First-principles data

compound; symmetry; theory; formation energy [eV/atom]
trigonal Zr3Ru4SnTe2; #156; r2SCAN; -0.68
tetragonal Ba2LuAuO4; #123; r2SCANh; -2.71
CsVMoCl6; P3m1; r2SCAN+U; -1.62
La2Ga2Br; R-3m; PBE; -1.04